First-principles data

formula	system	theory	remark	energy required to break the bond at T = 0 K [eV]
the gas-phase dissociation As(NH2)(OtBu)2 → As(NH2)(OtBu) + OtBu	-	ωB97M-V//ωB97X-D3(BJ)	not checked against measurements	3.28
gas-phase removal of the pyridine ligand from ScCl₃(py) to give bare ScCl₃	py: pyridine	r2SCAN-D4//ωB97X-D3(BJ)	not checked against measurements	1.71
separation of gas-phase Cr(C₆H₆) into neutral Cr and C₆H₆ fragments	-	B2GP-PLYP-D3(BJ)//ωB97X-D3(BJ)	not checked against measurements	0.26
the gas-phase dissociation B(iPr)3 → B(iPr)2 + iPr	-	B2GP-PLYP-D3(BJ)//ωB97X-D3(BJ)	not checked against measurements	4.01
the gas-phase dissociation GaCl3(NCMe) → GaCl3 + MeCN	NCMe: acetonitrile	CCSD(T)//ωB97X-D3(BJ)	not checked against measurements	0.93
gas-phase dissociation PMe2(NiPr2) → PMe(NiPr2) + CH3	-	PBE0-D3(BJ)//ωB97X-D3(BJ)	not checked against measurements	2.92
gas-phase dissociation RuH(iPr-amd)(CO)2 → Ru(iPr-amd)(CO)2 + H	iPr-amd: N,N'-diisopropylacetamidinato	B2GP-PLYP-D3(BJ)//ωB97X-D3(BJ)	not checked against measurements	2.84
the gas-phase dissociation NbF4(NHtBu) → NbF4 + NHtBu	-	PBE0-D3(BJ)//ωB97X-D3(BJ)	not checked against measurements	3.23
gas-phase dissociation BH(iPr)2 → BH(iPr) + iPr	-	PBE0-D3(BJ)//ωB97X-D3(BJ)	not checked against measurements	3.97
cleavage of the PH(NiPr₂)–H bond in gas-phase PH₂(NiPr₂)	-	CCSD(T)//ωB97X-D3(BJ)	not checked against measurements	3.07
the gas-phase dissociation MnCp(CO)(CNMe) → Mn(CO)(CNMe) + Cp	CNMe: methyl isocyanide	ωB97M-V//ωB97X-D3(BJ)	not checked against measurements; a ground state's spin is unsure	3.74
gas-phase dissociation NiH(iPr-amd) → Ni(iPr-amd) + H	iPr-amd: N,N'-diisopropylacetamidinato	ωB97M-V//ωB97X-D3(BJ)	not checked against measurements	2.62
HfCl₃–N(SiMe3)2 bond cleavage in gaseous HfCl₃[N(SiMe3)2], releasing N(SiMe3)2	hmds: bis(trimethylsilyl)amido	r2SCAN-D4//ωB97X-D3(BJ)	not checked against measurements	4.79
gas-phase dissociation Ge(NH2)(dmamp) → Ge(NH2) + dmamp	dmamp: 1-dimethylamino-2-methyl-2-propoxo	PBE0-D3(BJ)//ωB97X-D3(BJ)	not checked against measurements	3.92
bond scission in a free CoI(CO)₃ molecule to form CoI(CO)₂ and CO	-	CCSD(T)//ωB97X-D3(BJ)	not checked against measurements; some of this molecule's thresholds have a large triples correction; a ground state's spin is unsure	1.11
gas-phase dissociation PMe2(OiPr) → PMe(OiPr) + CH3	-	PBE0-D3(BJ)//ωB97X-D3(BJ)	not checked against measurements	2.92